First-principles data

Within DFT (PBEsol), Te_I in B1 sodium iodide (1/16 substitution) is found to have a lattice constant a of 6.393 Å, a mean distance from the doped site to its 6 nearest neighbours of 3.197 Å and a change in volume per atom of 0.072 %.
an ordered Cd0.5Mg0.5O(10-10) slab (R-3m, no. 166) (film 4.5 angstroms in thickness) was studied in DFT (PBEsol), where its surface energy equals 1.59 J/m2.